First-principles data

optB88-vdW//rev-vdW-DF2 gives the reaction Ru(dmbd)(CO)3* → Ru(CH3C(CH)C(CH2)CH3)(CO)3* + H* on Ru(0001) precovered with 3.8 NH per nm² (1.59 nm² cell, dmbd: 2,3-dimethylbutadiene) (remark: the same calculation in rev-vdW-DF2 missed its lab check on clean surfaces' barriers; DFT didn't follow the whole path) a forward activation barrier from the adsorbed reactant of 0.71 eV, an apparent activation barrier, referenced to the gas-phase reactant of -2.28 eV and a transition-state destabilization relative to the clean surface, both energies referenced to the gas (positive = less stable) of 0.94 eV.

optB88-vdW//rev-vdW-DF2 predicts that the reaction Mo((CH3)3CN)2(N(CH3)2)2* → Mo(CH3C(CH2)(CH3)N)((CH3)3CN)(N(CH3)2)2* + H* on Mo(110) precovered with 1.7 N(CH3)2 per nm² (1.75 nm² cell) (remark: the same calculation in rev-vdW-DF2 missed its lab check on clean surfaces' barriers) has a forward activation barrier from the adsorbed reactant of 0.59 eV, an apparent activation barrier, referenced to the gas-phase reactant of -3.66 eV and a transition-state destabilization relative to the clean surface, both energies referenced to the gas (positive = less stable) of 0.17 eV.